Calculations on Ti3SnO8(100) in C2/m with r2SCAN yield a surface energy of 0.42 J/m2.
Calculations on La3Ti2Ge2Si2N11(111) in P4_2bc with r2SCAN (remark: may be polar) yield a surface energy of 1.91 J/m2.
With r2SCAN, we obtain for Cs2RbTaO4(14-50) in R-3 a surface energy of 0.22 J/m2.
With r2SCAN, we obtain for HfTiO4(10-1) in P2_1/c a surface energy of 1.15 J/m2.
With r2SCAN, we obtain for the (10-10) surface of ZnGa2O4 in R-3 a surface energy of 1.04 J/m2.
With r2SCAN, we obtain for Na12Sr2Ca(CN2)9(0001) in P-3m1 a surface energy of 0.88 J/m2.
With r²SCAN+rVV10, we obtain for Be3TeSe2(100) in Imm2 a surface energy of 0.61 J/m2.
With r2SCAN, we obtain for La3Ga3Al2O12(110) in Ia-3d (remark: may be polar) a surface energy of 1.62 J/m2.
Calculations on ScWB4(110) in Pbam with r2SCAN yield a surface energy of 2.80 J/m2.
With r2SCAN, we obtain for ZnMnS2(113) in P-4m2 a surface energy of 0.77 J/m2.
Calculations on Cs2BaPbV2O8(20-1) in P2_1 with r2SCAN yield a surface energy of 0.34 J/m2.
With r²SCAN+rVV10, we obtain for CdGa2GeAs4(100) in Pmn2_1 a surface energy of 0.68 J/m2.